{"compound": "rucklidgeite (Bi2PbTe4)", "method": "r²SCAN+rVV10", "net magnetic moment μ [μB per atom]": 0.00}
{"compound": "monoclinic Al3Cr3Li4O16Sb2", "space_group": "Cm", "method": "r²SCAN+U", "net magnetic moment μ [μB per atom]": 0.00}
{"compound": "tetragonal Mn2Pd9Y", "space_group": "P4/mmm", "method": "r²SCAN", "net magnetic moment μ [μB per atom]": 0.00}
{"compound": "trigonal Bi4In2S9", "space_group": "P-3c1", "method": "r²SCAN+rVV10", "net magnetic moment μ [μB per atom]": 0.00}
{"compound": "monoclinic Ag2HgSeSiTe3", "space_group": "Cm", "method": "r²SCAN+rVV10", "net magnetic moment μ [μB per atom]": 0.00}
{"compound": "monoclinic Mg2O9V4", "space_group": "C2/c", "method": "r²SCAN", "net magnetic moment μ [μB per atom]": 0.00}
{"compound": "Sc4C2As", "space_group": "Cmcm", "method": "GGA-PBEsol", "remark": "the magnetic order is undecided", "net magnetic moment μ [μB per atom]": 0.11}
{"compound": "BaAg2As2", "space_group": "I4/mmm", "method": "r²SCAN", "net magnetic moment μ [μB per atom]": 0.00}
{"compound": "Föppl-structure Li2O2", "method": "HSE06", "net magnetic moment μ [μB per atom]": 0.00}
{"compound": "monoclinic Ag2CdS3SeSn", "space_group": "Cm", "method": "r²SCAN", "net magnetic moment μ [μB per atom]": 0.00}
{"compound": "hexagonal Ge3O8Sr2", "space_group": "P6_3mc", "method": "r²SCAN", "net magnetic moment μ [μB per atom]": 0.00}
{"compound": "orthorhombic BiO6PZn2", "space_group": "Pnma", "method": "r²SCAN+rVV10", "net magnetic moment μ [μB per atom]": 0.00}
{"compound": "trigonal Mg2N2Sr", "space_group": "P-3m1", "method": "r²SCAN", "net magnetic moment μ [μB per atom]": 0.00}
{"compound": "tetragonal CuFSeSr", "space_group": "P4/nmm", "method": "r²SCAN", "net magnetic moment μ [μB per atom]": 0.00}
{"compound": "tetragonal Mo2Nb3", "space_group": "I4/mmm", "method": "r²SCAN+rVV10", "net magnetic moment μ [μB per atom]": 0.00}
{"compound": "Er5GeS5", "space_group": "C2/m", "method": "r²SCAN", "remark": "4f moments left out", "net magnetic moment μ [μB per atom]": 0.00}
{"compound": "BaRh2Ge2", "space_group": "I4/mmm", "method": "r²SCAN", "net magnetic moment μ [μB per atom]": 0.00}
{"compound": "SrMn2O(PO4)2", "space_group": "C2", "method": "r²SCAN+U", "remark": "the magnetic order is undecided", "net magnetic moment μ [μB per atom]": 0.57}
{"compound": "LuPdGa2", "space_group": "Cmcm", "method": "r²SCAN", "net magnetic moment μ [μB per atom]": 0.00}
{"compound": "Hg3GeO4", "space_group": "P1", "method": "r²SCANh", "net magnetic moment μ [μB per atom]": 0.00}
{"compound": "trigonal CaGa2H2", "space_group": "P-3m1", "method": "rev-vdW-DF2", "net magnetic moment μ [μB per atom]": 0.00}
{"compound": "rhombohedral N5Ti8", "space_group": "R-3m", "method": "r²SCAN", "net magnetic moment μ [μB per atom]": 0.00}
{"compound": "cubic Be2W", "space_group": "Fd-3m", "method": "r²SCAN", "net magnetic moment μ [μB per atom]": 0.00}
{"compound": "tetragonal BMo2", "space_group": "I4/mcm", "method": "r²SCAN", "net magnetic moment μ [μB per atom]": 0.00}